First-principles data

* ScHf2V (Pmm2, orthorhombic): r2SCAN net magnetic moment μ 0.4 μB/atom
* Sr2ZrRuO6 (C2/m, monoclinic), +1.5% uniaxial strain parallel to [100]: revTPSS net magnetic moment μ 0.2 μB/atom
* nickel (Fm-3m, cubic): r2SCAN net magnetic moment μ 0.7 μB/atom [experiment: saturation moment per atom 0.604 μB (extrapolated to 0 K)]
* Y166 (P6/mmm, hexagonal): WC net magnetic moment μ 1.0 μB/atom